compound; symmetry; system; lab value; method; result
Ni3PdCo2Fe2; Pmm2; shear strain of +4.5% between the [100] and [010] directions; -; PBEsol; "mean distance to the nearest neighbour 2.452 Å; shortest distance from Fe to its first shell of neighbours 2.435 Å; longest distance from Fe to its first shell of neighbours 2.579 Å"
Sc2Se2Te; -; sheet, +3.6% biaxial strain in its plane; -; PBEsol; "mean distance to the nearest neighbour 2.709 Å; height between the outermost atoms 6.189 Å; shortest distance from Se to its first shell of neighbours 2.627 Å; longest distance from Se to its first shell of neighbours 2.627 Å"
SnRb4S4; P-43m; lattice fixed to that of Cs4SnS4; -; PBEsol; "mean distance to the nearest neighbour 2.842 Å; mean distance from the Rb site to its 7 nearest neighbours 3.520 Å"
SrCaPCl; Pmmm; on the lattice of SrCaPBr; -; PBEsol; "mean distance to the nearest neighbour 2.928 Å; mean distance from the Cl site to its 6 nearest neighbours 3.020 Å"
ordered InSe0.25S0.75; P1; biaxially strained by +1.5% in the (001) plane, cell otherwise fixed; -; r2SCAN+D3(BJ); "mean distance to the nearest neighbour 2.573 Å; shortest distance from Se to its first shell of neighbours 2.662 Å; longest distance from Se to its first shell of neighbours 2.699 Å"
SiTi; I-4m2; lattice fixed to that of SiSn; -; PBE; "mean distance to the nearest neighbour 2.784 Å; mean distance from the Ti site to its 6 nearest neighbours 2.877 Å"
ordered Cd0.25Hg0.25Mg0.5Se; Pmm2; shear strain of +3% between the [010] and [100] directions; -; PBE; "mean distance to the nearest neighbour 2.623 Å; shortest distance from Cd to its first shell of neighbours 2.679 Å; longest distance from Cd to its first shell of neighbours 2.680 Å"
PdCoBr4; -; isolated sheet, lattice fixed to that of CoNiBr4; -; PBEsol; "mean distance to the nearest neighbour 2.514 Å; height between the outermost atoms 2.959 Å; mean distance from the Pd site to its 6 nearest neighbours 2.584 Å"
Pt2AuAg; P2/m; +3.6% shear strain between [010] and [001]; -; PBEsol; "mean distance to the nearest neighbour 2.775 Å; shortest distance from Au to its first shell of neighbours 2.775 Å; longest distance from Au to its first shell of neighbours 2.885 Å"
SnZrSe3Te; -; isolated sheet, lattice fixed to that of ZrTiSe3Te; -; PBEsol; "mean distance to the nearest neighbour 2.661 Å; height between the outermost atoms 3.632 Å; mean distance from the Sn site to its 6 nearest neighbours 2.736 Å"
ordered WSe1.25S0.75; Cm; biaxially strained by -3.6% in the (100) plane, cell otherwise fixed; -; PBE+D3(BJ); "mean distance to the nearest neighbour 2.437 Å; shortest distance from W to its first shell of neighbours 2.380 Å; longest distance from W to its first shell of neighbours 2.519 Å"
kesterite SnZnCu2S4; -; shear strain of +1.5% between the [001] and [110] directions; -; PBEsol; "mean distance to the nearest neighbour 2.305 Å; shortest distance from Cu to its first shell of neighbours 2.279 Å; longest distance from Cu to its first shell of neighbours 2.283 Å"
VWS3Se; P3m1; lattice fixed to that of WMoS3Se; -; rVV10; "mean distance to the nearest neighbour 2.434 Å; mean distance from the V site to its 6 nearest neighbours 2.417 Å"
cubic perovskite SrNbO3; Pm-3m; -; a = 4.023 Å (cubic perovskite); PBEsol; "mean distance to the nearest neighbour 2.176 Å; lattice constant a 4.019 Å; mean distance from the Nb site to its 6 nearest neighbours 2.009 Å"
SnZrHfS6; P3m1; biaxially strained by +2% in the (0001) plane, cell otherwise fixed; -; PBE+D3(BJ); "mean distance to the nearest neighbour 2.576 Å; shortest distance from Zr to its first shell of neighbours 2.571 Å; longest distance from Zr to its first shell of neighbours 2.572 Å"
ScAuSe2; P3m1; lattice fixed to that of AuAlSe2; -; PBEsol; "mean distance to the nearest neighbour 2.580 Å; mean distance from the Sc site to its 4 nearest neighbours 2.605 Å"
Bi2Te3-type In2Te3; -; lattice fixed to that of Sb2Te3; -; PBE+D3(BJ); "mean distance to the nearest neighbour 2.960 Å; mean distance from the In site to its 6 nearest neighbours 3.037 Å"
Al4RhPt; P4/mmm; +4.5% [100] uniaxial strain, lateral dimensions fixed; -; PBEsol; "mean distance to the nearest neighbour 2.570 Å; shortest distance from Pt to its first shell of neighbours 2.566 Å; longest distance from Pt to its first shell of neighbours 2.776 Å"
ordered Hf0.25Zr0.75O2; Pmm2; +2.4% [001] uniaxial strain, lateral dimensions fixed; -; PBEsol; "mean distance to the nearest neighbour 2.063 Å; shortest distance from O to its first shell of neighbours 2.054 Å; longest distance from O to its first shell of neighbours 2.656 Å"
wurtzite ZnTe; P63mc; +3% biaxial strain in the (0001) plane, other dimensions held; -; PBEsol; "mean distance to the nearest neighbour 2.664 Å; shortest distance from Te to its first shell of neighbours 2.664 Å; longest distance from Te to its first shell of neighbours 2.687 Å"
Si3Ge2C3; Cmm2; biaxially strained by +1.5% in the (001) plane, cell otherwise fixed; -; PBE; "mean distance to the nearest neighbour 2.042 Å; shortest distance from C to its first shell of neighbours 1.978 Å; longest distance from C to its first shell of neighbours 2.101 Å"
W2SeO9; Cmmm; on the lattice of W2MoO9; -; PBE; "mean distance to the nearest neighbour 1.912 Å; mean distance from the Se site to its 6 nearest neighbours 1.908 Å"
4H-SiC; -; biaxially strained by +1.5% in the (0001) plane, cell otherwise fixed; -; PBE; "mean distance to the nearest neighbour 1.908 Å; shortest distance from Si to its first shell of neighbours 1.905 Å; longest distance from Si to its first shell of neighbours 1.919 Å"
Pb2Si3C5; Cm; on the lattice of Sn2Si3C5; -; PBE; "mean distance to the nearest neighbour 1.937 Å; mean distance from the Pb site to its 4 nearest neighbours 2.213 Å"
AlIn2P2Sb; Imm2; lattice fixed to that of In2AlAs2Sb; -; r2SCAN; "mean distance to the nearest neighbour 2.597 Å; mean distance from the P site to its 4 nearest neighbours 2.601 Å"
GeSSe; -; isolated sheet; -; PBEsol; "mean distance to the nearest neighbour 2.464 Å; height between the outermost atoms 2.904 Å; lattice constant a 3.480 Å; mean distance from the Ge site to its 6 nearest neighbours 2.480 Å"
wurtzite BAs; -; biaxially strained by +2% in the (0001) plane, cell otherwise fixed; -; PBE; "mean distance to the nearest neighbour 2.108 Å; shortest distance from B to its first shell of neighbours 2.108 Å; longest distance from B to its first shell of neighbours 2.114 Å"
VSnGe2; P-4m2; lattice fixed to that of SnSiGe2; -; PBEsol; "mean distance to the nearest neighbour 2.469 Å; mean distance from the V site to its 4 nearest neighbours 2.410 Å"
Cr4Nb4CN3; Amm2; shear strain of +6.75% between the [100] and [010] directions; -; PBEsol; "mean distance to the nearest neighbour 2.026 Å; shortest distance from Nb to its first shell of neighbours 2.067 Å; longest distance from Nb to its first shell of neighbours 2.283 Å"
As2S3; P-1; -2.25% [100] uniaxial strain, lateral dimensions fixed; -; PBE+D3(BJ); "mean distance to the nearest neighbour 2.279 Å; shortest distance from S to its first shell of neighbours 2.267 Å; longest distance from S to its first shell of neighbours 2.305 Å"
PtSnS4; P2/m; biaxially strained by -2.25% in the (001) plane, cell otherwise fixed; -; PBE+D3(BJ); "mean distance to the nearest neighbour 2.418 Å; shortest distance from Sn to its first shell of neighbours 2.543 Å; longest distance from Sn to its first shell of neighbours 2.558 Å"
ordered Sn0.375Si0.625; P-43m; +2.4% [111] uniaxial strain, lateral dimensions fixed; -; PBEsol; "mean distance to the nearest neighbour 2.485 Å; shortest distance from Si to its first shell of neighbours 2.414 Å; longest distance from Si to its first shell of neighbours 2.618 Å"